Calculated properties

[DFT-HSE06] LuAgSi in P-62m, #189, Lu 4d5/2 core-level photoemission: EB referred to the Fermi level = 190.45 eV
[DFT-r2SCAN] rock-salt NbC in Fm-3m, C 1s core level, reference: graphite, in space group 194: EB referred to the Fermi level = 282.77 eV, ΔBE = -1.63 eV, initial-state contribution to the binding energy shift = -0.32 eV, final-state contribution to the core-level shift = -1.31 eV
[DFT-r2SCAN] ScFe4Al8 in I4/mmm, Sc 2p core level, reference: scandium, in space group 194: EB referred to the Fermi level = 398.48 eV, ΔBE = 0.18 eV, initial-state contribution to the binding energy shift = 0.12 eV, final-state contribution to the core-level shift = 0.06 eV
[DFT-r2SCAN] Rh3Pt3B2 in Cmcm, #63, Rh 3d core-level photoemission, reference: rhodium, in space group 225: EB referred to the Fermi level = 307.05 eV, ΔBE = -0.15 eV, initial-state contribution to the binding energy shift = -0.27 eV, final-state contribution to the core-level shift = 0.12 eV
[DFT-r2SCAN] Li2BaMg2Si2 in R-3m, Mg 2p core level, reference: magnesium, in space group 194: EB referred to the Fermi level = 49.67 eV, ΔBE = 0.17 eV, initial-state contribution to the binding energy shift = -0.33 eV, final-state contribution to the core-level shift = 0.50 eV
[DFT-r2SCAN] A15 Nb3Au, Nb 3d core-level photoemission, reference: niobium, in space group 229: EB referred to the Fermi level = 202.87 eV, ΔBE = 0.57 eV, initial-state contribution to the binding energy shift = 0.68 eV, final-state contribution to the core-level shift = -0.12 eV
[DFT-HSE06] SrCaRu2Si4 in Pm, Ca 2p3/2 core level: EB referred to the Fermi level = 344.54 eV
[DFT-HSE06] NiAs-type AlAs in P63/mmc, As 3d5/2 core level: EB referred to the Fermi level = 39.82 eV